α-quartz silicon(IV) oxide (space group P3221), carbon-potassium pair (C_Si–K_i), charge 0, C1 symmetry, local vibrational mode: the 2nd highest of 3, in a phonon gap
functional: DFT-r2SCAN
remark: its lab check passed, but had no case like this
Δω_harm (¹²C→¹³C at defect C): -18.7 cm-1

elemental silicon (Si), germanium-nitrogen pair (Ge_Si–N_i), charge -1, C1 symmetry, local vibrational mode: the 2nd highest of 2
functional: DFT-r2SCAN
Δω_harm (¹⁴N → ¹⁵N at the defect N): -4.1 cm-1

HfO2 (space group Pca21), interstitial H, charge +1, C1 symmetry, local vibrational mode: the 2nd highest of 3, a bend or wag of H across its bond to O
functional: DFT-r2SCAN
harmonic wavenumber shift Δν for ¹⁸O-for-¹⁶O substitution at one oxygen atom 0.97 Å from the defect's hydrogen: -2.6 cm-1

4H-carborundum (space group P63mc), boron interstitial (B_i), 4H polytype, charge +3, C3v symmetry, local vibrational mode: the 2nd highest of 2, 2-fold degenerate, in a phonon gap
functional: DFT-r2SCAN
remark: its lab check passed, but had no case like this
harmonic vibrational frequency shift on substituting ¹⁰B for the defect's ¹¹B: 8.1 cm-1